DFT results

Task: estimate the r2SCAN, from the Fermi surface result for Ca2 Cu6 P5 (I4/mmm, #139).
Answer: mean plasma frequency 3.04 eV

Task: estimate the HSE06 result for Cu2B2SeS3 (C2).
Answer: computed least direct gap 2.57 eV

Task: estimate the r2SCAN+U+rVV10 result for F7 H1 K2 Ti1 (P2₁/m, #11).
Answer: density 2.83 g/cm³ and energy above competing phases 1 meV/atom

Task: estimate the r2SCAN+rVV10 result for Fe2GeSi (P4/mmm).
Answer: ratio of the second-greatest to the greatest of the three principal plasma energies 1, share of sunlight that a flat surface absorbs 48 %, transmittance of daylight through a film 10 nm thick 22 %, plasmonic quality −ε1/ε2 at 633 nm 0.00, reflectance at 633 nm 54 % and contrast of the reflectance between polarisations at 633 nm 0 points

Task: estimate the r2SCAN result for the ordered ScIn₀.₅Al₀.₅(331) surface (Fm3̄m, #225).
Answer: surface energy 1.27 J/m2

Task: estimate the HSE06, on the structure from r2SCAN, of the electrons alone, at long wavelengths result for Gd2 O5 Ti1 (Pnma, #62).
Answer: refractive index in HSE06 1.988 and birefringence in HSE06 0.021

Task: estimate the r2SCAN result for Ba2 Hf1 O4 (I4/mmm, #139).
Answer: share of the positive part of the expansion at 300 K that modes with a negative Grüneisen parameter cancel, by r2SCAN 0.00 %, mean linear thermal expansion at 300 K in the full quasi-harmonic approximation by r2SCAN 9.9 10⁻⁶/K, highest thermal expansion in any direction at 300 K by r2SCAN 12.1 10⁻⁶/K, lowest thermal expansion in any direction at 300 K by r2SCAN 8.0 10⁻⁶/K, thermal expansion along the least expanding axis at 300 K by r2SCAN 8.0 10⁻⁶/K and spread of the thermal expansion among the three axes at 300 K by r2SCAN 4.08 10⁻⁶/K

Task: estimate the r2SCAN+rVV10, from the optical spectrum result for Ho2 Mg1 (I4/mmm, #139).
Answer: plasma energy of the free electrons 2.97 eV

Task: estimate the r2SCAN result for Ir3 Mg1 (Imm2, #44).
Answer: shear modulus 137 GPa and Young's modulus 351 GPa

Q: What does r2SCAN+U, with HSE06's ε∞ give for nickel gallate (Imma, #74)?
A: The static dielectric constant is 9.9.

Task: estimate the r2SCAN result for zinc orthostannate (R3̄, #148).
Answer: formation energy -1.61 eV/atom

Q: What does r2SCAN give for C1 Zn3 Zr3 (Fd3̄m, #227)?
A: The shear modulus is 84 GPa and the Young's modulus is 208 GPa.

Task: estimate the r2SCAN+rVV10 result for Ag2 Mg1 S4 Sn1 (P4̄2m, #111).
Answer: formation energy -0.64 eV/atom

Q: What does r2SCAN give for Al1 Ca1 Pt1 (Pnma, #62)?
A: The plasma energy in r2SCAN is 4.16 eV, the resistivity at 300 K of a square wire 8 nm wide in r2SCAN is 23.1 μΩ cm, the phonon-limited resistivity at 77 K by Ziman's formula in r2SCAN is 3.81 μΩ cm, the Drude lifetime of the electrons at 300 K in r2SCAN is 12.6 fs, the rise of the phonon-limited resistivity with temperature at 300 K is 0.363 % per K and the ratio of the highest to the lowest resistivity by direction in r2SCAN is 2.99.

Q: What does r2SCAN+rVV10 give for the Ge7 Ho1 Ir3(112̄6) surface (R3̄c, #167)?
A: The work function is 4.66 eV.

Q: What does r2SCAN give for the Hf1 O1 Zr1(100) surface (Pmn2₁, #31)?
A: The work function is 3.25 eV.

Q: What does r2SCAN+rVV10 give for Sr3Al2O6 (I4/mmm)?
A: The formation energy is -3.24 eV/atom.
In the lab, Sr3Al2O6 (Pa-3) shows a formation enthalpy of -844.79 kcal/mol (298 K).

Q: What does r2SCAN give for Ag2 Ga2 Se3 Te1 (C2, #5)?
A: The lattice thermal conductivity along a at 300 K by the Boltzmann equation in r2SCAN is 0.79 W/(m K), the lattice thermal conductivity along b at 300 K by the Boltzmann equation in r2SCAN is 0.74 W/(m K), the lattice thermal conductivity along c at 300 K by the Boltzmann equation in r2SCAN is 0.88 W/(m K), the free path beyond which half of the heat is carried at 300 K by the Boltzmann equation in r2SCAN is 11.6 nm, the mean lattice thermal conductivity with one isotope of each element at 300 K by the Boltzmann equation in r2SCAN is 0.80 W/(m K) and the share of the heat-carrying phonons' scattering that is by four-phonon collisions at 300 K by the Boltzmann equation in r2SCAN is 25.7 %.

Q: What does r2SCAN give for Ca1 O9 Zr4 (C2/m, #12)?
A: The bulk modulus is 154 GPa.

Q: What does r2SCAN give for GeSi3 (P-4m2)?
A: The density is 3.14 g/cm³, the energy above competing phases is 8 meV/atom and the cohesive energy is 4.46 eV/atom.

Task: estimate the r2SCAN+rVV10 result for LiGaGe-type LiBeSb (P6₃mc, #186).
Answer: lattice thermal conductivity in its best direction at 300 K by the Boltzmann equation in r2SCAN 11.93 W/(m K)

Task: estimate the r2SCAN result for Al2 Ni4 Ti3 (P3̄m1, #164).
Answer: plasma energy in r2SCAN 2.34 eV, resistivity at 300 K of a square wire 8 nm wide in r2SCAN 148.6 μΩ cm, phonon-limited resistivity at 77 K by Ziman's formula in r2SCAN 20.87 μΩ cm, Drude lifetime of the electrons at 300 K in r2SCAN 7.1 fs, rise of the phonon-limited resistivity with temperature at 300 K in r2SCAN 0.362 % per K and ratio of the highest to the lowest resistivity by direction 1.01

Task: estimate the r2SCAN result for Fe3 Mg3 O16 P4 (P1, #1).
Answer: net magnetic moment 0.00 μB/atom

Task: estimate the r2SCAN result for Pd5Al6 (P-3m1).
Answer: formation energy -0.84 eV/atom

Task: estimate the r2SCAN result for Ca2 Ir2 O7 (Fd3̄m, #227).
Answer: depth of absorption at 30.4 nm by TDDFT 14.2 nm, depth of absorption at 58.4 nm by TDDFT 8.9 nm, reflectance at 30.4 nm by TDDFT 2.35 % and reflectance at 58.4 nm by TDDFT 6.2 %

Task: estimate the r2SCAN result for N1 Ta1 Ti1 (P4/nmm, #129).
Answer: width of the hyperbolic range of photon energy 0.00 eV, chroma C* 14, lightness L* 79.9, redness a* 4, yellowness b* 13 and least plasma energy over polarisations 2.70 eV

Task: estimate the r2SCAN result for Ag2 Pd5 Sb1 (I4/mmm, #139).
Answer: ratio of the second-greatest to the greatest of the three principal plasma energies 0.87, share of sunlight that a flat surface absorbs 35 %, transmittance of daylight through a film 10 nm thick 24 %, plasmonic quality −ε1/ε2 at 633 nm 0.42, reflectance at 633 nm 63 % and contrast of the reflectance between polarisations at 633 nm 3 points

Q: What does r2SCAN give for the Ir1 Sc3 Si3(103) surface (Pnma, #62)?
A: The work function is 3.73 eV.

Q: What does evGW0 from r2SCAN give for Hg1 Mg2 Te3 (Cc, #9)?
A: The least direct gap by evGW0 is 2.57 eV.

Q: What does r2SCAN give for Cu1 Ge1 P1 Se1 (R3m, #160)?
A: The ratio of the second-greatest to the greatest of the three principal plasma energies is 1, the share of sunlight that a flat surface absorbs is 66 %, the transmittance of daylight through a film 10 nm thick is 47 %, the plasmonic quality −ε1/ε2 at 633 nm is 0.00, the reflectance at 633 nm is 30 % and the contrast of the reflectance between polarisations at 633 nm is 9 points.

Q: What does r2SCAN give for Ca1 Nb2 O4 (Pbcm, #57)?
A: The electronic permittivity by r2SCAN is 7.87.

Q: What does perturbation theory (r2SCAN) give for ordered Hg₀.₅Zn₀.₅Te (I4̄2d, #122)?
A: The electronic permittivity, as AMSET was given it is 10.3.